Simulation summary

[r2SCAN+rVV10] CsLi(N3)2 [I-42d, No. 122]: atomic volume = 18.1 Å³ per atom
[r2SCAN+rVV10] MnH3AsO6 [P63, No. 173]: largest atomic magnetic moment = 2.40 Bohr magnetons, μ0M = 0.00 T, energy change from FM to the most stable non-FM ordering = -2 meV per magnetic atom
[r2SCAN] Y2RuSi2 [C2/m]: root mean square Fermi velocity = 2.57 10⁵ m/s, middle plasma frequency divided by the lowest = 1.3
[optB86b-vdW] MgPtI6 [R-3, No. 148]: heat of formation = -0.38 eV per atom
[r2SCAN+rVV10] LiTlS [P4/nmm]: heat of formation = -0.93 eV per atom
[r2SCAN+rVV10] Na2LiNdBi2 [P3m1, No. 156]: calculated density = 6.34 g/cm^3
[r2SCAN+rVV10] Hg3ZrTe2Br6 [P-3m1]: calculated density = 5.91 g/cm^3, E_compound − E_competing phases = 10 meV/atom, atomization energy per atom = 2.75 eV per atom
[r2SCAN+D4] Hg(SeCN)2 [P21/c, No. 14]: electron band mass = 1.36 m0
[r2SCAN, from the optical spectrum] SrBi2 [Cmcm, No. 63]: intraband plasma frequency = 4.52 eV
[HSE06] SrICl3 [R3m, No. 160]: calculated band-gap energy = 2.69 eV
[PBEsol] YSbSe [I4/mmm]: calculated density = 6.52 g/cm^3, total density of states (TDOS) at EF = 0.09 per eV per atom
[r2SCAN+rVV10] NbSeS [P63mc, No. 186]: optical transmission window width above the lowest-energy plasmon = 0.54 eV, width of the photon-energy range with indefinite permittivity = 0.07 eV, CIELAB chroma C*ab = 6, color coordinate L* = 64, a* (redness/greenness) = 1, b* value = -6